Computed values

Within r2SCAN, MgPtIn in F-43m, #216 is found to have an electronic density of states near the Fermi level (within about 0.2 eV) of 0.429 states/eV per atom, a mean Fermi speed of 9.272 10⁵ m/s, a G_H of 24.32 GPa, a Young's modulus E in the Hill approximation of 67.18 GPa, a single-crystal elastic constant C11 of 129.2 GPa and a single-crystal elastic constant C12 of 76.48 GPa.